DFT results

Within PET-OMAD-S (machine-learned potential), trigonal ordered Mg₀.₅Cd₀.₅Se (P3m1, No. 156) is found to have a G_VRH of 12.69 GPa, a Young's modulus (Voigt–Reuss–Hill average) of 34.94 GPa, a C11 of 65.42 GPa, a C12 of 42.05 GPa, a C13 of 34.54 GPa and a C33 of 73.28 GPa.
cubic Li₂S (-3% uniaxial deformation along [111]) was studied in PBE0@PBE, where its theoretical min. direct gap equals 6.059 eV.
Within HSE06@PBE, cubic Mg₂SiO₄ (Fd3̄m, No. 227) (at a pressure of 2.5 GPa) is found to have a theoretical bandgap energy of 7.1 eV. As measured, Mg2SiO4 (forsterite, Pnma) at ambient pressure has a band gap of 8.7 eV (300 K, normal-incidence specular reflectance).
β-BeO was studied in GGA-PBEsol, where its mass density equals 2.905 g/cm3, its ⟨dNN⟩ equals 1.618 Å, its lattice parameter a equals 4.611 Å, its lattice parameter c equals 2.690 Å and its d_min(Be–any atom) equals 1.618 Å. As measured, it has a density of 2.69 g/cm³ (beta, tetragonal) and a = 4.75, c = 2.74 Å (β, high-temperature phase, prepared at 2100 C, X-ray diffraction).